DFT results

At the HSE06 level, Ti₆C₅ (space group C2/m) (remark: doubtful: it includes the strain energy of another functional's geometry) shows a formation enthalpy of -1.0 eV per atom.

According to PBEsol, the Fe₂PtAu(1 1 0) surface (space group P4/mmm) (7.6 Å slab) has a mean NN distance of 2.605 Å, a film thickness measured between the outermost atomic centers of 5.925 Å and a minimum atomic pair distance r_min of 2.561 Å.